Calculated properties

anti-ThCr2Si2-type La2BiO2, point defect Ce_La, doped with 10% cerium by LDA (remark: doubtful: the average over energy may be far from the value at the Fermi level itself, and can even change the other way) → electronic density of states near the Fermi level (within about 0.4 eV) 0.704 states/eV per atom
Ti5Ge3 (space group P63/mcm, No. 193), point defect Co_Ge, substituted fraction x = 1/12 by r2SCAN+rVV10 → electronic density of states near the Fermi level (within about 0.4 eV) 0.737 states/eV per atom
BaSr3Pd (space group Pm-3m) by optB88-vdW → electronic density of states near the Fermi level (within about 0.4 eV) 0.825 states/eV per atom
Sr2Pt4Si3 (space group C2, No. 5) by HSE06 (remark: doubtful: the cell's symmetry or starting geometry may have kept it from a lower structure) → electronic density of states near the Fermi level (within about 0.4 eV) 0.435 states/eV per atom
YRuIn3 (space group Pm-3m, No. 221), point defect Co_Ru, substituted fraction x = 1/6 by PBEsol → electronic density of states near the Fermi level (within about 0.4 eV) 0.464 states/eV per atom
VMo3Ga2C2 (space group P3m1, No. 156) by r²SCAN → electronic density of states near the Fermi level (within about 0.4 eV) 0.577 states/eV per atom
InSn3 (space group I4/mmm, No. 139), point defect Ag_In, substituted fraction x = 1/9 by MS-PBEl → electronic density of states near the Fermi level (within about 0.4 eV) 0.503 states/eV per atom
bismuth-I, point defect Ge_Bi, substituted fraction x = 1/32 by HSE06 (remark: doubtful) → electronic density of states near the Fermi level (within about 0.4 eV) 0.196 states/eV per atom